Simulation summary

DFT (r2SCAN) predicts that an In atom (bonded to 6 O; 3.45 Å from the defect) at interstitial H (charge -1; as H on metal; nearest metals In at 1.8 Å, In at 2.1 Å, Zn at 2.5 Å, Ga at 2.5 Å and Zn at 3.2 Å) in amorphous In-Ga-Zn oxide (In:Ga:Zn = 4:2:3) (remark: such values missed their lab check, which had only other elements; a learned potential made the glass; usually not the lowest form at this charge; the sign means little, as η is near 1) has a nuclear quadrupole interaction constant C_Q(¹¹⁵In) of -194 MHz and an asymmetry parameter η of the electric field gradient tensor of 0.95.

DFT (r2SCAN) gives an In atom (bonded to 4 O and 1 H; to 4 O without the defect; 1.86 Å from the defect) at interstitial H (charge -1; as H on metal; nearest metals Zn at 1.6 Å, In at 1.9 Å, Zn at 2.7 Å, Zn at 2.8 Å and Zn at 2.8 Å) in amorphous In-Zn mixed oxide with a molar In-to-Zn ratio of 1:2 (remark: such values missed their lab check, which had only other elements; a learned potential made the glass; the structure isn't a minimum in HSE06; usually not the lowest form at this charge; the sign means little, as η is near 1) a nuclear quadrupole interaction constant C_Q(¹¹⁵In) of 305 MHz and an asymmetry parameter η of the electric field gradient tensor of 0.92.

DFT (r2SCAN) predicts that an In atom (bonded to 5 O at 2.13 to 2.24 Å) in amorphous In-Ga mixed oxide with a molar In-to-Ga ratio of 3:1 (pristine, quenched model 4) (remark: such values missed their lab check, which had only other elements; a learned potential made the glass) has a nuclear quadrupole interaction constant C_Q(¹¹⁵In) of 213 MHz and an asymmetry parameter η of the electric field gradient tensor of 0.23.

DFT (r2SCAN) gives an In atom (bonded to 5 O; 3.46 Å from the defect) at an O vacancy holding two H (charge 0; as two H on metals; the missing O was bonded to 3 In; nearest metals In at 2.0 Å, In at 2.2 Å, In at 2.5 Å, Zn at 2.6 Å and In at 3.6 Å) in a-In–Ga–Zn–O with cation ratio In:Ga:Zn = 3:1:1 (remark: such values missed their lab check, which had only other elements; a learned potential made the glass) a nuclear quadrupole interaction constant C_Q(¹¹⁵In) of -309 MHz and an asymmetry parameter η of the electric field gradient tensor of 0.78.

DFT (r2SCAN) gives an In atom (bonded to 6 O; 2.35 Å from the defect) at an O vacancy holding one H (charge -1; as H on metal; the missing O was bonded to 2 In and 2 Ga; nearest metals Ga at 1.8 Å, Ga at 2.2 Å, In at 2.3 Å, In at 2.3 Å and Ga at 3.4 Å) in a-In–Ga–Zn–O with cation ratio In:Ga:Zn = 4:1:1 (remark: such values missed their lab check, which had only other elements; a learned potential made the glass; the structure isn't a minimum in HSE06; it may ionize in a larger cell; metals trap two of the electrons, and in HSE06 such forms are almost never as stable as charge +1) a nuclear quadrupole interaction constant C_Q(¹¹⁵In) of -70 MHz and an asymmetry parameter η of the electric field gradient tensor of 0.19.

LAK on r²SCAN geometries predicts that an In atom (bonded to 6 O at 2.08 to 2.23 Å) in amorphous In-Ga mixed oxide with a molar In-to-Ga ratio of 1:1 (pristine, quenched model 1) (remark: such values missed their lab check, which had only other elements; a learned potential made the glass) has a nuclear quadrupole interaction constant C_Q(¹¹⁵In) of -107 MHz.

DFT (r2SCAN) predicts that an In atom (bonded to 6 O; 2.65 Å from the defect) at an O vacancy holding one H (charge +1; as H on metal; the missing O was bonded to 1 In and 2 Ga; nearest metals Ga at 2.1 Å, Ga at 2.4 Å, In at 2.7 Å, Zn at 3.2 Å and Zn at 3.2 Å) in a-In–Ga–Zn–O with cation ratio In:Ga:Zn = 2:1:2 (remark: such values missed their lab check, which had only other elements; a learned potential made the glass) has a nuclear quadrupole interaction constant C_Q(¹¹⁵In) of -262 MHz and an asymmetry parameter η of the electric field gradient tensor of 0.59.

HSE06 on r²SCAN geometries gives an In atom (bonded to 6 O; 3.81 Å from the defect) at interstitial H (charge -1; as H on metal; nearest metals In at 1.7 Å, In at 1.9 Å, In at 2.7 Å, In at 2.8 Å and In at 3.4 Å) in amorphous In-Zn mixed oxide with a molar In-to-Zn ratio of 1:1 (remark: such values missed their lab check, which had only other elements; a learned potential made the glass; usually not the lowest form at this charge) a nuclear quadrupole interaction constant C_Q(¹¹⁵In) of 255 MHz.

HSE06 on r²SCAN geometries predicts that an In atom (bonded to 4 O and 1 H; to 5 O without the defect; 1.97 Å from the defect) at interstitial H (charge -1; as H on metal; nearest metals Zn at 1.8 Å, In at 2.0 Å, Ga at 2.8 Å, Ga at 3.1 Å and In at 3.2 Å) in InGaZnO$_4$ with an amorphous structure (remark: such values missed their lab check, which had only other elements; a learned potential made the glass; usually not the lowest form at this charge) has a nuclear quadrupole interaction constant C_Q(¹¹⁵In) of -209 MHz.

DFT (r2SCAN) predicts that an In atom (bonded to 4 O; 3.78 Å from the defect) at interstitial H (charge -1; as H on metal; nearest metals Ga at 1.8 Å, In at 1.8 Å, In at 2.9 Å, Ga at 3.0 Å and Ga at 3.3 Å) in amorphous In-Ga mixed oxide with a molar In-to-Ga ratio of 2:1 (remark: such values missed their lab check, which had only other elements; a learned potential made the glass; usually not the lowest form at this charge) has a nuclear quadrupole interaction constant C_Q(¹¹⁵In) of -329 MHz and an asymmetry parameter η of the electric field gradient tensor of 0.57.

LAK on r²SCAN geometries predicts that an In atom (bonded to 5 O; to 6 O without the defect; 3.92 Å from the defect) at interstitial H (charge -1; as H on metal; nearest metals Ga at 1.6 Å, Zn at 2.1 Å, Zn at 3.0 Å, In at 3.2 Å and Zn at 3.3 Å) in a-In–Ga–Zn–O with cation ratio In:Ga:Zn = 1:1:2 (remark: such values missed their lab check, which had only other elements; a learned potential made the glass; usually not the lowest form at this charge; includes a lasting rearrangement of the glass) has a nuclear quadrupole interaction constant C_Q(¹¹⁵In) of 306 MHz.

DFT (r2SCAN) gives an In atom (bonded to 5 O; 2.18 Å from the defect) at an O vacancy (charge +2; the missing O was bonded to 4 In; nearest metals In at 2.0 Å, In at 2.2 Å, In at 2.5 Å, Ga at 3.2 Å and In at 3.5 Å) in amorphous In-Ga mixed oxide with a molar In-to-Ga ratio of 1:2 (remark: such values missed their lab check, which had only other elements; a learned potential made the glass; includes a lasting rearrangement of the glass) a nuclear quadrupole interaction constant C_Q(¹¹⁵In) of -305 MHz and an asymmetry parameter η of the electric field gradient tensor of 0.64.

HSE06 on r²SCAN geometries gives an In atom (bonded to 5 O; to 6 O without the defect; 2.29 Å from the defect) at an O vacancy (charge +2; the missing O was bonded to 3 In and 1 Zn; nearest metals In at 2.3 Å, In at 2.3 Å, Zn at 2.6 Å, In at 2.6 Å and In at 3.7 Å) in a-In–Ga–Zn–O with cation ratio In:Ga:Zn = 5:1:3 (remark: such values missed their lab check, which had only other elements; a learned potential made the glass) a nuclear quadrupole interaction constant C_Q(¹¹⁵In) of -131 MHz.

DFT (r2SCAN) predicts that an In atom (bonded to 5 O; 2.94 Å from the defect) at an O vacancy holding two H (charge +2; as one H on metal and a hydroxyl; the missing O was bonded to 1 In and 3 Zn; nearest metals Zn at 1.9 Å, Zn at 2.2 Å, In at 2.3 Å, Zn at 2.8 Å and Zn at 3.1 Å) in amorphous In-Zn mixed oxide with a molar In-to-Zn ratio of 1:5 (remark: such values missed their lab check, which had only other elements; a learned potential made the glass) has a nuclear quadrupole interaction constant C_Q(¹¹⁵In) of 131 MHz and an asymmetry parameter η of the electric field gradient tensor of 0.69.

LAK on r²SCAN geometries predicts that an In atom (bonded to 6 O at 2.11 to 2.29 Å) in a-In–Ga–Zn–O with cation ratio In:Ga:Zn = 2:2:1 (pristine, quenched model 7) (remark: such values missed their lab check, which had only other elements; a learned potential made the glass) has a nuclear quadrupole interaction constant C_Q(¹¹⁵In) of -184 MHz.

HSE06 on r²SCAN geometries predicts that an In atom (bonded to 5 O; 3.78 Å from the defect) at an O vacancy (charge 0; the missing O was bonded to 2 In and 2 Zn; nearest metals Zn at 1.6 Å, In at 1.7 Å, In at 2.4 Å, Zn at 2.4 Å and Zn at 3.7 Å) in amorphous In-Ga-Zn oxide (In:Ga:Zn = 2:1:3) (remark: such values missed their lab check, which had only other elements; a learned potential made the glass) has a nuclear quadrupole interaction constant C_Q(¹¹⁵In) of -284 MHz.

DFT (r2SCAN) predicts that an In atom (bonded to 6 O; 3.97 Å from the defect) at interstitial H (charge -1; as a hydroxyl; nearest metals In at 2.4 Å, In at 2.5 Å, In at 2.6 Å, In at 2.9 Å and In at 3.1 Å) in a-In–Ga–Zn–O with cation ratio In:Ga:Zn = 10:1:1 (remark: such values missed their lab check, which had only other elements; a learned potential made the glass; it may ionize in a larger cell; metals trap two of the electrons, and in HSE06 such forms are almost never as stable as charge +1) has a nuclear quadrupole interaction constant C_Q(¹¹⁵In) of -177 MHz and an asymmetry parameter η of the electric field gradient tensor of 0.87.

HSE06 on r²SCAN geometries gives an In atom (bonded to 5 O; 2.57 Å from the defect) at interstitial H (charge +1; as a hydroxyl; nearest metals Zn at 2.3 Å, Zn at 2.4 Å, In at 2.6 Å, In at 2.6 Å and In at 2.8 Å) in a-In–Ga–Zn–O with cation ratio In:Ga:Zn = 3:1:2 (remark: such values missed their lab check, which had only other elements; a learned potential made the glass) a nuclear quadrupole interaction constant C_Q(¹¹⁵In) of -264 MHz.

DFT (r2SCAN) gives an In atom (bonded to 5 O; 3.93 Å from the defect) at an O vacancy holding one H (charge -1; as H on metal; the missing O was bonded to 1 In and 3 Zn; nearest metals Ga at 1.5 Å, In at 1.8 Å, Zn at 2.5 Å, Zn at 2.6 Å and Zn at 3.3 Å) in a-In–Ga–Zn–O with cation ratio In:Ga:Zn = 1:1:4 (remark: such values missed their lab check, which had only other elements; a learned potential made the glass; metals trap two of the electrons, and in HSE06 such forms are almost never as stable as charge +1) a nuclear quadrupole interaction constant C_Q(¹¹⁵In) of -178 MHz and an asymmetry parameter η of the electric field gradient tensor of 0.04.

HSE06 on r²SCAN geometries predicts that an In atom (neighbours O at 2.14, 2.14, 2.24, 2.27, 2.32 and 2.56 Å; nearest metal Ga at 3.10 Å; 1.98 Å from the defect) at an O vacancy (charge +2; the missing O was bonded to 1 In and 2 Ga; nearest metals In at 2.0 Å, Ga at 2.6 Å, Ga at 2.7 Å, Zn at 3.1 Å and Zn at 3.3 Å) in a-In–Ga–Zn–O with cation ratio In:Ga:Zn = 2:1:1 (remark: such values missed their lab check, which had only other elements; a learned potential made the glass) has a nuclear quadrupole interaction constant C_Q(¹¹⁵In) of 257 MHz and an asymmetry parameter η of the electric field gradient tensor of 0.69.